CaMnC (calcium manganese carbide) (P4/nmm, tetragonal) | r2SCAN+rVV10 | layer thickness d (between outermost atomic centres): 4.95 angstrom | layer strain upon isolation from the bulk: -0.9 % | centre-to-centre layer separation in the crystal: 8.38 angstrom | distance of closest approach between atoms of different layers: 4.11 angstrom
AgPuI$_{4}$ (silver plutonium iodide) (P2/m, monoclinic) | r2SCAN+rVV10 | layer thickness d (between outermost atomic centres): 3.80 angstrom | centre-to-centre layer separation in the crystal: 6.98 angstrom | distance of closest approach between atoms of different layers: 4.16 angstrom
GeSeS (P21/c) | r2SCAN+rVV10 | layer thickness d (between outermost atomic centres): 3.22 angstrom | centre-to-centre layer separation in the crystal: 6.12 angstrom | distance of closest approach between atoms of different layers: 3.58 angstrom
C$_{11}$H$_{11}$NO$_{5}$Zn (P2$_{1}$, monoclinic) | r2SCAN+rVV10 | layer thickness d (between outermost atomic centres): 9.33 angstrom | centre-to-centre layer separation in the crystal: 7.98 angstrom | distance of closest approach between atoms of different layers: 1.64 angstrom